Calculated properties

Compound & Symmetry & System & Functional & Remark & Result \\
\hline
PtAl & P213 & free-standing 0.73 nm thick (100) film, 6 atomic layers, both faces Al/Pt-terminated and cut 0.92 Å above the next Al/Pt layer, with 4.2 O atoms/nm² adsorbed in an ordered layer on the top face, 300 K, current along the less conductive in-plane <100> axis & DFT-r2SCAN & not checked against measurements & ballistic Landauer conductance per width 2.83 G₀/nm; area-specific ballistic conductance G$_{bal}$/A 0.300 ×10¹⁵ S/m²; ballistic conductance per unit area normalised by its bulk value 1.48; (σ/τ)/(σ/τ)_bulk at equal constant τ 0.822; ballistic conductance relative to the clean film along the same crystal direction 0.645 \\
Pt2Si & I4/mmm & free-standing 1.22 nm thick (112) film, 6 atomic layers, 300 K, current along [1-10] & PBEsol on rescaled r2SCAN geometries & not checked against measurements & ballistic Landauer conductance per width 6.63 G₀/nm; area-specific ballistic conductance G$_{bal}$/A 0.422 ×10¹⁵ S/m²; ballistic conductance per unit area normalised by its bulk value 0.779; (σ/τ)/(σ/τ)_bulk at equal constant τ 0.468 \\
MoP & P$\bar{6}$m2 & freestanding 3.02 nm thick membrane with (0001) surface orientation, made, 19 atomic layers, both faces Mo-terminated, with 5.5 F atoms/nm² adsorbed in an ordered layer on the top face, 300 K, current along [1-100] & DFT-r2SCAN & not checked against measurements & ballistic Landauer conductance per width 22.0 G₀/nm; area-specific ballistic conductance G$_{bal}$/A 0.564 ×10¹⁵ S/m²; ballistic conductance per unit area normalised by its bulk value 0.951; (σ/τ)/(σ/τ)_bulk at equal constant τ 0.619; ballistic conductance relative to the clean film along the same crystal direction 0.973 \\
Al$_{3}$Ru$_{2}$ & I4/mmm & freestanding 2.14 nm thick membrane with (001) surface orientation, made, 15 atomic layers, both faces Al-terminated and cut 1.26 Å above the next Ru layer, 300 K, current along [110] & PBEsol on rescaled r2SCAN geometries & not checked against measurements & ballistic Landauer conductance per width 13.7 G₀/nm; area-specific ballistic conductance G$_{bal}$/A 0.495 ×10¹⁵ S/m²; ballistic conductance per unit area normalised by its bulk value 0.957; (σ/τ)/(σ/τ)_bulk at equal constant τ 1.04 \\
AsTa & I4$_{1}$md & freestanding 0.59 nm thick membrane with (001) surface orientation, made, 4 atomic layers, unlike faces with the top one Ta-terminated, with 8.4 F atoms/nm² adsorbed in an ordered layer on the top face, 300 K, current along the more conductive in-plane <100> axis & DFT-r2SCAN & not checked against measurements & ballistic Landauer conductance per width 4.53 G₀/nm; area-specific ballistic conductance G$_{bal}$/A 0.599 ×10¹⁵ S/m²; ballistic conductance per unit area normalised by its bulk value 14.7; (σ/τ)/(σ/τ)_bulk at equal constant τ 11.9 \\
Al$_{3}$Zr & I4/mmm & freestanding 2 nm thick membrane with (101) surface orientation, made, D023 structure, 41 atomic layers, both faces Al-terminated and cut 0.49 Å above the next Al layer, 300 K, current along [1-1-1] & PBEsol on rescaled r2SCAN geometries & not checked against measurements & ballistic Landauer conductance per width 5.85 G₀/nm; area-specific ballistic conductance G$_{bal}$/A 0.228 ×10¹⁵ S/m²; ballistic conductance per unit area normalised by its bulk value 0.723; (σ/τ)/(σ/τ)_bulk at equal constant τ 0.301 \\
NTa$_{2}$ & P$\bar{3}$m1 & freestanding 1.96 nm thick membrane with (0001) surface orientation, made, 12 atomic layers, both faces Ta-terminated and cut 1.26 Å above the next N layer, 300 K, current along [1-100] & PBEsol on rescaled r2SCAN geometries & not checked against measurements & ballistic Landauer conductance per width 16.1 G₀/nm; area-specific ballistic conductance G$_{bal}$/A 0.639 ×10¹⁵ S/m²; ballistic conductance per unit area normalised by its bulk value 0.917; (σ/τ)/(σ/τ)_bulk at equal constant τ 0.652 \\
AsNb & I4$_{1}$md & freestanding 1.13 nm thick membrane with (112) surface orientation, made, 10 atomic layers, unlike faces with the top one Nb-terminated, with 3.2 N atoms/nm² adsorbed in an ordered layer on the top face, 300 K, current along [11-1] & PBEsol + non-self-consistent spin-orbit coupling on rescaled r2SCAN geometries & not checked against measurements; functionals differ widely on its moments & ballistic conductance per unit width at E − E$_{F}$ = -0.2 eV 2.14 G₀/nm; ballistic conductance per unit width at E − E$_{F}$ = -0.1 eV 2.34 G₀/nm; ballistic conductance per unit width at E − E$_{F}$ = +0.1 eV 2.87 G₀/nm; ballistic conductance per unit width at E − E$_{F}$ = +0.2 eV 2.86 G₀/nm \\
AlOs & Pm$\bar{3}$m & freestanding 0.42 nm thick membrane with (110) surface orientation, made, 2 atomic layers, 300 K, current along [1-10] & RPBE on rescaled r2SCAN geometries & not checked against measurements & ballistic Landauer conductance per width 7.05 G₀/nm; area-specific ballistic conductance G$_{bal}$/A 1.27 ×10¹⁵ S/m²; ballistic conductance per unit area normalised by its bulk value 0.956; (σ/τ)/(σ/τ)_bulk at equal constant τ 0.531 \\
AuAl2 & Fm-3m & free-standing 0.5 nm thick (100) film, 3 atomic layers, both faces Al-terminated, 300 K, current along [011] & PBEsol + non-self-consistent spin-orbit coupling on rescaled r2SCAN geometries & not checked against measurements & ballistic Landauer conductance per width 6.09 G₀/nm; area-specific ballistic conductance G$_{bal}$/A 0.943 ×10¹⁵ S/m²; ballistic conductance per unit area normalised by its bulk value 1.42; (σ/τ)/(σ/τ)_bulk at equal constant τ 1.18 \\
Re & P6$_{3}$/mmc & freestanding 1.91 nm thick membrane with (10$\bar{1}$0) surface orientation, made, 16 atomic layers, both faces Re-terminated and cut 0.80 Å above the next layer, 300 K, current along [1-210] & PBEsol on rescaled r2SCAN geometries & not checked against measurements & ballistic conductance per unit width at E − E$_{F}$ = -0.2 eV 26.8 G₀/nm; ballistic conductance per unit width at E − E$_{F}$ = -0.1 eV 26.5 G₀/nm; ballistic conductance per unit width at E − E$_{F}$ = +0.1 eV 26.2 G₀/nm; ballistic conductance per unit width at E − E$_{F}$ = +0.2 eV 26.6 G₀/nm \\
AlNb$_{3}$ & Pm$\bar{3}$n & freestanding 1.01 nm thick membrane with (110) surface orientation, made, 11 atomic layers, both faces Nb-terminated and cut 0.92 Å above the next Al layer, 300 K, current along [1-10] & RPBE on rescaled r2SCAN geometries & not checked against measurements; functionals differ widely on its moments & ballistic conductance per unit width at E − E$_{F}$ = -0.2 eV 9.42 G₀/nm; ballistic conductance per unit width at E − E$_{F}$ = -0.1 eV 9.00 G₀/nm; ballistic conductance per unit width at E − E$_{F}$ = +0.1 eV 6.51 G₀/nm; ballistic conductance per unit width at E − E$_{F}$ = +0.2 eV 4.31 G₀/nm \\
PdSi & Pnma & freestanding 1.12 nm thick membrane with (100) surface orientation, made, 16 atomic layers, both faces Si-terminated and cut 0.97 Å above the next Pd layer, 300 K, current along [010] & PBEsol + non-self-consistent spin-orbit coupling on rescaled r2SCAN geometries & not checked against measurements & ballistic Landauer conductance per width 6.05 G₀/nm; area-specific ballistic conductance G$_{bal}$/A 0.421 ×10¹⁵ S/m²; ballistic conductance per unit area normalised by its bulk value 0.856; (σ/τ)/(σ/τ)_bulk at equal constant τ 0.627 \\
Al3Ir & P63/mmc & free-standing 1.07 nm thick (11-20) film, 5 atomic layers, 300 K, current along [1-100] & DFT-r2SCAN & not checked against measurements & ballistic conductance per unit width at E − E$_{F}$ = -0.2 eV 6.39 G₀/nm; ballistic conductance per unit width at E − E$_{F}$ = -0.1 eV 5.81 G₀/nm; ballistic conductance per unit width at E − E$_{F}$ = +0.1 eV 5.58 G₀/nm; ballistic conductance per unit width at E − E$_{F}$ = +0.2 eV 4.96 G₀/nm \\
PTa & I4$_{1}$md & freestanding 1.83 nm thick membrane with (100) surface orientation, made, 11 atomic layers, 300 K, current along [001] & RPBE on rescaled r2SCAN geometries & not checked against measurements; functionals differ widely on its moments & ballistic conductance per unit width at E − E$_{F}$ = -0.2 eV 1.89 G₀/nm; ballistic conductance per unit width at E − E$_{F}$ = -0.1 eV 2.33 G₀/nm; ballistic conductance per unit width at E − E$_{F}$ = +0.1 eV 1.81 G₀/nm; ballistic conductance per unit width at E − E$_{F}$ = +0.2 eV 2.86 G₀/nm \\
HfN & Fm$\bar{3}$m & freestanding 1.12 nm thick membrane with (110) surface orientation, made, 7 atomic layers, 300 K, current along [001] & DFT-r2SCAN & not checked against measurements; magnetic here, unlike the bulk, perhaps spuriously & ballistic Landauer conductance per width 11.6 G₀/nm; area-specific ballistic conductance G$_{bal}$/A 0.807 ×10¹⁵ S/m²; ballistic conductance per unit area normalised by its bulk value 0.753; (σ/τ)/(σ/τ)_bulk at equal constant τ 0.579; majority-spin fraction of the ballistic conductance 51 % \\
TaN & Fm-3m & free-standing 0.44 nm thick (100) film, 2 atomic layers, 300 K, current along [001] & PBEsol + non-self-consistent spin-orbit coupling on rescaled r2SCAN geometries & not checked against measurements & ballistic Landauer conductance per width 8.69 G₀/nm; area-specific ballistic conductance G$_{bal}$/A 1.54 ×10¹⁵ S/m²; ballistic conductance per unit area normalised by its bulk value 1.09; (σ/τ)/(σ/τ)_bulk at equal constant τ 0.870 \\
Al$_{3}$Cu$_{2}$ & P$\bar{3}$m1 & freestanding 0.78 nm thick membrane with (10$\bar{1}$0) surface orientation, made, 7 atomic layers, both faces Al-terminated, 300 K, current along [1-210] & PBEsol on rescaled r2SCAN geometries & not checked against measurements & ballistic conductance per unit width at E − E$_{F}$ = -0.2 eV 7.90 G₀/nm; ballistic conductance per unit width at E − E$_{F}$ = -0.1 eV 8.21 G₀/nm; ballistic conductance per unit width at E − E$_{F}$ = +0.1 eV 9.45 G₀/nm; ballistic conductance per unit width at E − E$_{F}$ = +0.2 eV 8.21 G₀/nm \\
CoSi$_{2}$ & Fm$\bar{3}$m & freestanding 1.13 nm thick membrane with (110) surface orientation, made, 6 atomic layers, with 5 H atoms/nm² adsorbed in an ordered layer on the top face, 300 K, current along [001] & DFT-r2SCAN & not checked against measurements & ballistic Landauer conductance per width 5.48 G₀/nm; area-specific ballistic conductance G$_{bal}$/A 0.377 ×10¹⁵ S/m²; ballistic conductance per unit area normalised by its bulk value 0.475; (σ/τ)/(σ/τ)_bulk at equal constant τ 0.195; ballistic conductance relative to the clean film along the same crystal direction 1.00 \\
Al$_{3}$Hf & I4/mmm & freestanding 1.88 nm thick membrane with (112) surface orientation, made, D022 structure, 8 atomic layers, 300 K, current along [1-10] & PBEsol on rescaled r2SCAN geometries & not checked against measurements & ballistic Landauer conductance per width 7.35 G₀/nm; area-specific ballistic conductance G$_{bal}$/A 0.304 ×10¹⁵ S/m²; ballistic conductance per unit area normalised by its bulk value 0.656; (σ/τ)/(σ/τ)_bulk at equal constant τ 0.393 \\
AlSc & Pm$\bar{3}$m & freestanding 1.07 nm thick membrane with (111) surface orientation, made, 11 atomic layers, both faces Al-terminated, 300 K, current along [1-21] & RPBE on rescaled r2SCAN geometries & not checked against measurements & ballistic conductance per unit width at E − E$_{F}$ = -0.2 eV 3.52 G₀/nm; ballistic conductance per unit width at E − E$_{F}$ = -0.1 eV 3.75 G₀/nm; ballistic conductance per unit width at E − E$_{F}$ = +0.1 eV 3.69 G₀/nm; ballistic conductance per unit width at E − E$_{F}$ = +0.2 eV 1.89 G₀/nm \\
TaSi2 & P6222 & free-standing 1.09 nm thick (0001) film, 5 atomic layers, 300 K, current along [11-20] & RPBE on rescaled r2SCAN geometries & not checked against measurements & ballistic Landauer conductance per width 9.49 G₀/nm; area-specific ballistic conductance G$_{bal}$/A 0.666 ×10¹⁵ S/m²; ballistic conductance per unit area normalised by its bulk value 1.80; (σ/τ)/(σ/τ)_bulk at equal constant τ 1.49 \\
NW$_{2}$ & I4$_{1}$/amd & freestanding 0.38 nm thick membrane with (101) surface orientation, made, 6 atomic layers, both faces W-terminated and cut 0.94 Å above the next N/W layer, 300 K, current along [1-1-1] & DFT-r2SCAN & not checked against measurements & ballistic Landauer conductance per width 4.95 G₀/nm; area-specific ballistic conductance G$_{bal}$/A 1.02 ×10¹⁵ S/m²; ballistic conductance per unit area normalised by its bulk value 1.25; (σ/τ)/(σ/τ)_bulk at equal constant τ 0.857 \\
CoSi & P2$_{1}$3 & freestanding 3.07 nm thick membrane with (100) surface orientation, made, 56 atomic layers, both faces Co/Si-terminated and cut 1.32 Å above the next Co/Si layer, 300 K, current along the less conductive in-plane <100> axis & RPBE on rescaled r2SCAN geometries & not checked against measurements; functionals differ widely on its moments; very sensitive to the Fermi level & ballistic Landauer conductance per width 4.97 G₀/nm; area-specific ballistic conductance G$_{bal}$/A 0.123 ×10¹⁵ S/m²; ballistic conductance per unit area normalised by its bulk value 1.64; (σ/τ)/(σ/τ)_bulk at equal constant τ 1.30; majority-spin fraction of the ballistic conductance 67 % \\
AlTi & P4/mmm & freestanding 1.39 nm thick membrane with (111) surface orientation, made, indices of the four-atom cell, 6 atomic layers, 300 K, current along [1-10] & DFT-r2SCAN & not checked against measurements; a lower magnetic state may have been missed; magnetic here, unlike the bulk, perhaps spuriously & ballistic Landauer conductance per width 8.30 G₀/nm; area-specific ballistic conductance G$_{bal}$/A 0.464 ×10¹⁵ S/m²; ballistic conductance per unit area normalised by its bulk value 0.551; (σ/τ)/(σ/τ)_bulk at equal constant τ 0.431; majority-spin fraction of the ballistic conductance 43 % \\
Cu3Al & Pmmn & free-standing 0.84 nm thick (100) film, with the a axis shorter than b, 4 atomic layers, 300 K, current along [010] & RPBE on rescaled r2SCAN geometries & not checked against measurements & ballistic Landauer conductance per width 9.75 G₀/nm; area-specific ballistic conductance G$_{bal}$/A 0.882 ×10¹⁵ S/m²; ballistic conductance per unit area normalised by its bulk value 0.925; (σ/τ)/(σ/τ)_bulk at equal constant τ 0.854 \\
Al3Sc & Pm-3m & free-standing 1.3 nm thick (110) film, 9 atomic layers, both faces Al-terminated, with 4.2 F atoms/nm² adsorbed in an ordered layer on the top face, 300 K, current along [1-10] & DFT-r2SCAN & not checked against measurements & ballistic conductance per unit width at E − E$_{F}$ = -0.2 eV 7.72 G₀/nm; ballistic conductance per unit width at E − E$_{F}$ = -0.1 eV 7.81 G₀/nm; ballistic conductance per unit width at E − E$_{F}$ = +0.1 eV 7.23 G₀/nm; ballistic conductance per unit width at E − E$_{F}$ = +0.2 eV 6.85 G₀/nm \\
NTi & Fm$\bar{3}$m & freestanding 1.06 nm thick membrane with (100) surface orientation, made, 5 atomic layers, with 5.6 N atoms/nm² adsorbed in an ordered layer on the top face, 300 K, current along [011] & PBEsol on rescaled r2SCAN geometries & not checked against measurements & ballistic conductance per unit width at E − E$_{F}$ = -0.2 eV 13.4 G₀/nm; ballistic conductance per unit width at E − E$_{F}$ = -0.1 eV 14.2 G₀/nm; ballistic conductance per unit width at E − E$_{F}$ = +0.1 eV 15.2 G₀/nm; ballistic conductance per unit width at E − E$_{F}$ = +0.2 eV 15.3 G₀/nm \\
NiSi & Pnma & freestanding 3 nm thick membrane with (010) surface orientation, made, 18 atomic layers, with 3.5 H atoms/nm² adsorbed in an ordered layer on the top face, 300 K, current along [001] & RPBE on rescaled r2SCAN geometries & not checked against measurements & ballistic conductance per unit width at E − E$_{F}$ = -0.2 eV 13.6 G₀/nm; ballistic conductance per unit width at E − E$_{F}$ = -0.1 eV 13.9 G₀/nm; ballistic conductance per unit width at E − E$_{F}$ = +0.1 eV 13.5 G₀/nm; ballistic conductance per unit width at E − E$_{F}$ = +0.2 eV 14.0 G₀/nm \\
Nb & Im$\bar{3}$m & freestanding 1.17 nm thick membrane with (110) surface orientation, made, 5 atomic layers, with 6.4 H atoms/nm² adsorbed in an ordered layer on the top face, 300 K, current along [1-1-1] & RPBE on rescaled r2SCAN geometries & not checked against measurements & ballistic conductance per unit width at E − E$_{F}$ = -0.2 eV 19.7 G₀/nm; ballistic conductance per unit width at E − E$_{F}$ = -0.1 eV 18.2 G₀/nm; ballistic conductance per unit width at E − E$_{F}$ = +0.1 eV 16.4 G₀/nm; ballistic conductance per unit width at E − E$_{F}$ = +0.2 eV 15.9 G₀/nm \\
Al$_{3}$Pt$_{2}$ & P$\bar{3}$m1 & freestanding 2.99 nm thick membrane with (10$\bar{1}$0) surface orientation, made, 25 atomic layers, both faces Al-terminated, 300 K, current along [1-210] & RPBE on rescaled r2SCAN geometries & not checked against measurements & ballistic Landauer conductance per width 16.0 G₀/nm; area-specific ballistic conductance G$_{bal}$/A 0.408 ×10¹⁵ S/m²; ballistic conductance per unit area normalised by its bulk value 0.862; (σ/τ)/(σ/τ)_bulk at equal constant τ 0.781 \\
Os2Al3 & I4/mmm & free-standing 1.76 nm thick (110) film, 8 atomic layers, 300 K, current along [1-1-1] & PBEsol + non-self-consistent spin-orbit coupling on rescaled r2SCAN geometries & not checked against measurements & ballistic conductance per unit width at E − E$_{F}$ = -0.2 eV 8.11 G₀/nm; ballistic conductance per unit width at E − E$_{F}$ = -0.1 eV 6.90 G₀/nm; ballistic conductance per unit width at E − E$_{F}$ = +0.1 eV 5.54 G₀/nm; ballistic conductance per unit width at E − E$_{F}$ = +0.2 eV 4.11 G₀/nm \\